First-principles data

Task: estimate the r2SCAN+rVV10 with HSE06 band edges result for tetragonal ZrO2(100) deposited on cubic InSb(110).
Answer: valence offset (film less substrate) -3.53 eV and conduction offset (film less substrate) 2.08 eV

Task: estimate the a dielectric-dependent hybrid with spin–orbit coupling result for KTaO3/PbHf0.25Ge0.75O3 (substrate: KTaO3(001)).
Answer: hole barrier from the first layer into the second -0.931 eV, calculated first layer's gap 3.775 eV and calculated second layer's gap 2.865 eV

Task: estimate the a dielectric-dependent hybrid with spin–orbit coupling result for β-Ga2O3/β-Al0.5In0.25Ga1.25O3 (substrate: β-Al0.25Ga1.75O3(010)) (remark: this method failed a lab check: barrier for holes).
Answer: hole barrier from the first layer into the second -0.130 eV

Task: estimate the r2SCAN+rVV10 result for tetragonal Nb3Si2(100)/cubic GaN(110).
Answer: shortest distance across 1.86 Å and interface dipole -0.95 eV

Task: estimate the r²SCAN result for the interface between Hf2Cu and 3C-SiC(110).
Answer: interface energy 1.29 J/m²

Task: estimate the r2SCAN+rVV10 with HSE06 band edges result for the rhombohedral Y2C(0001)/cubic Si(110) interface (remark: this method failed a lab check: a barrier's change between two metals on one substrate).
Answer: electron barrier 0.78 eV and hole barrier 0.34 eV

Task: estimate the r2SCAN with HSE06 band edges result for the interface between YSe and BeTe(110) (remark: this method failed its lab check).
Answer: electron barrier 1.80 eV and hole barrier 0.61 eV

Q: What does HSE06 with spin–orbit coupling give for InAlSb (81.25% In)/In0.875Al0.0625Ga0.0625Sb (substrate: InSb(001))?
A: The electron barrier from the first layer into the second is -0.162 eV, the hole barrier from the first layer into the second is -0.049 eV, the calculated first layer's gap is 0.309 eV and the calculated second layer's gap is 0.097 eV.